Computed values

- hexagonal gallium nitride (11-20) on α-BiTaO4 (010): r2SCAN+rVV10 with HSE06 band edges valence band lineup (GaN measured from BiTaO4) 1.50 eV, conduction band lineup (GaN measured from BiTaO4) 0.484 eV
- F-43m CdSe(110) on F-43m ZnS(110): r2SCAN+rVV10 with HSE06 band edges valence band lineup (CdSe measured from ZnS) 0.556 eV, conduction band lineup (CdSe measured from ZnS) -1.46 eV
- tetragonal iron trigallide (001) on tetragonal Cu2CdSiTe4 (001): r2SCAN+rVV10 with HSE06 band edges valence band lineup (FeGa3 measured from Cu2CdSiTe4) 0.421 eV, conduction band lineup (FeGa3 measured from Cu2CdSiTe4) 0.202 eV
- 6H silicon carbide (0001)B on cubic zinc gallate (111): r2SCAN+rVV10 with HSE06 band edges valence band lineup (SiC measured from ZnGa2O4) 4.43 eV, conduction band lineup (SiC measured from ZnGa2O4) 2.93 eV
- Pm-3m CsBr(110) on Pm-3m CsAu(110): r2SCAN+rVV10 with HSE06 band edges valence band lineup (CsBr measured from CsAu) -2.43 eV, conduction band lineup (CsBr measured from CsAu) 2.07 eV
- orthorhombic La3TaO7 (001) on cubic cesium hydride (110): r2SCAN+rVV10 with HSE06 band edges valence band lineup (La3TaO7 measured from CsH) -1.81 eV, conduction band lineup (La3TaO7 measured from CsH) -0.107 eV
- cubic cesium hexachloroplatinate (111) on hexagonal molybdenum ditelluride (0001): r2SCAN+rVV10 with HSE06 band edges valence band lineup (Cs2PtCl6 measured from MoTe2) -2.32 eV, conduction band lineup (Cs2PtCl6 measured from MoTe2) -0.375 eV
- antifluorite potassium telluride (110) on tetragonal copper gallium sulfide (101): r2SCAN+rVV10 with HSE06 band edges valence band lineup (K2Te measured from CuGaS2) -1.03 eV, conduction band lineup (K2Te measured from CuGaS2) -0.434 eV
- tetragonal copper aluminum disulfide (101) on hexagonal aluminum nitride (10-10): r2SCAN+rVV10 with HSE06 band edges valence band lineup (CuAlS2 measured from AlN) 1.23 eV, conduction band lineup (CuAlS2 measured from AlN) -1.28 eV
- antifluorite potassium telluride (111) on rhombohedral alumina (0001): r2SCAN+rVV10 with HSE06 band edges valence band lineup (K2Te measured from Al2O3) 2.74 eV, conduction band lineup (K2Te measured from Al2O3) -2.68 eV
- monoclinic neodymium diselenide (100) on monoclinic gallium oxide (100): r2SCAN+rVV10 with HSE06 band edges (remark: 4f levels left out) valence band lineup (NdSe2 measured from Ga2O3) 2.21 eV, conduction band lineup (NdSe2 measured from Ga2O3) -1.52 eV
- Ruddlesden-Popper Ba2ZrS4 (001) on cubic carbon (100): r2SCAN+rVV10 with HSE06 band edges valence band lineup (Ba2ZrS4 measured from C) -0.574 eV, conduction band lineup (Ba2ZrS4 measured from C) -4.52 eV
- I41/a SrMoO4(001) on P31c Si3N4(10-10): r2SCAN+rVV10 with HSE06 band edges valence band lineup (SrMoO4 measured from Si3N4) -2.97 eV, conduction band lineup (SrMoO4 measured from Si3N4) -3.93 eV
- Fm-3m SrO(100) on P-4m2 HgCdTe2(100) [zincblende (110)]: r2SCAN+rVV10 with HSE06 band edges valence band lineup (SrO measured from HgCdTe2) -1.60 eV, conduction band lineup (SrO measured from HgCdTe2) 2.74 eV
- Amm2 BaTiO3(010) on Ima2 Ba2In2O5(100): r2SCAN+rVV10 with HSE06 band edges valence band lineup (BaTiO3 measured from Ba2In2O5) -1.78 eV, conduction band lineup (BaTiO3 measured from Ba2In2O5) -0.443 eV
- cubic aluminum phosphide (100) on α-Bi2Ti4O11 (100): r2SCAN+rVV10 with HSE06 band edges valence band lineup (AlP measured from Bi2Ti4O11) 2.09 eV, conduction band lineup (AlP measured from Bi2Ti4O11) 0.801 eV
- rhombohedral RbYS2 (10-14) on silica (100) [I-42d]: r2SCAN+rVV10 with HSE06 band edges valence band lineup (RbYS2 measured from SiO2) 2.64 eV, conduction band lineup (RbYS2 measured from SiO2) -1.97 eV
- orthorhombic BaB2Se6 (001) on orthorhombic germanium selenide (001): r2SCAN+rVV10 with HSE06 band edges valence band lineup (BaB2Se6 measured from GeSe) -0.985 eV, conduction band lineup (BaB2Se6 measured from GeSe) 0.274 eV
- monoclinic indium tantalate (010) on tetragonal Ba2ZrO4 (110): r2SCAN+rVV10 with HSE06 band edges valence band lineup (InTaO4 measured from Ba2ZrO4) -1.23 eV, conduction band lineup (InTaO4 measured from Ba2ZrO4) -0.481 eV
- orthorhombic molybdenum trioxide (100) on orthorhombic Sr3P4 (010): r2SCAN+rVV10 with HSE06 band edges valence band lineup (MoO3 measured from Sr3P4) -2.14 eV, conduction band lineup (MoO3 measured from Sr3P4) -0.434 eV
- perovskite yttrium scandate (001) on tetragonal InGaP2 (100) [zincblende (110)]: r2SCAN+rVV10 with HSE06 band edges valence band lineup (YScO3 measured from InGaP2) -2.24 eV, conduction band lineup (YScO3 measured from InGaP2) 2.28 eV
- orthorhombic strontium carbonate (100) on rhombohedral gallium oxide (0001): r2SCAN+rVV10 with HSE06 band edges valence band lineup (SrCO3 measured from Ga2O3) 0.616 eV, conduction band lineup (SrCO3 measured from Ga2O3) 2.38 eV
- tetragonal cadmium silicon arsenide (110) on tetragonal silver tetrafluoroaurate (110): r2SCAN+rVV10 with HSE06 band edges valence band lineup (CdSiAs2 measured from AgAuF4) 1.25 eV, conduction band lineup (CdSiAs2 measured from AgAuF4) 0.403 eV
- tetragonal thallium monoselenide (110) on cubic indium phosphide (110): r2SCAN+rVV10 with HSE06 band edges valence band lineup (TlSe measured from InP) 0.186 eV, conduction band lineup (TlSe measured from InP) -0.673 eV
- rhombohedral La2GeI2 (0001) on hexagonal zinc sulfide (0001)B [4H polytype], lattice match 2: r2SCAN+rVV10 with HSE06 band edges valence band lineup (La2GeI2 measured from ZnS) 2.25 eV, conduction band lineup (La2GeI2 measured from ZnS) -0.552 eV
- orthorhombic BaAu2P4 (001) on cubic MgSe2 (110): r2SCAN+rVV10 with HSE06 band edges valence band lineup (BaAu2P4 measured from MgSe2) 1.14 eV, conduction band lineup (BaAu2P4 measured from MgSe2) -0.755 eV
- orthorhombic bismuth indate (100) on tetragonal silver indium sulfide (110): r2SCAN+rVV10 with HSE06 band edges valence band lineup (BiInO3 measured from AgInS2) -0.981 eV, conduction band lineup (BiInO3 measured from AgInS2) 1.40 eV
- trigonal BaMg2Sb2 (10-11) on trigonal samarium oxysulfide (01-11): r2SCAN+rVV10 with HSE06 band edges (remark: 4f levels left out) valence band lineup (BaMg2Sb2 measured from Sm2O2S) 2.21 eV, conduction band lineup (BaMg2Sb2 measured from Sm2O2S) -0.556 eV
- I41/amd BaCu2O2(112) on Fd-3m Si(111): r2SCAN+rVV10 with HSE06 band edges valence band lineup (BaCu2O2 measured from Si) -1.60 eV, conduction band lineup (BaCu2O2 measured from Si) -0.133 eV
- trigonal lanthanum oxyselenide (0001) on hexagonal molybdenum ditelluride (0001): r2SCAN+rVV10 with HSE06 band edges valence band lineup (La2O2Se measured from MoTe2) 0.200 eV, conduction band lineup (La2O2Se measured from MoTe2) 2.25 eV
- rhombohedral Sb2TeSe2 (0001) on rhombohedral alumina (01-12), lattice match 2: r2SCAN+rVV10 with HSE06 band edges valence band lineup (Sb2TeSe2 measured from Al2O3) 2.97 eV, conduction band lineup (Sb2TeSe2 measured from Al2O3) -4.72 eV
- tetragonal Zr3GeO8 (001) on trigonal calcium metaantimonate (10-12): r2SCAN+rVV10 with HSE06 band edges valence band lineup (Zr3GeO8 measured from CaSb2O6) -0.387 eV, conduction band lineup (Zr3GeO8 measured from CaSb2O6) 0.525 eV